Calculated properties

| compound | symmetry | case | theory | volume [Å³ per atom] |
|---|---|---|---|---|
| Ag2HfSO6 | Fm-3m | at 5 GPa | PET-OMat-S (machine-learned potential) | 10.5 |